Computed values

At the SevenNet-0+D3(BJ) (machine-learned potential) level, MgInAlO₄ (Imma, no. 74) (-2% uniaxial strain along [001]) shows a volume of 11 Å³ per atom.
According to DFT (PBE), RuMg (P4/mmm, no. 123) has a volume of 16 Å³ per atom.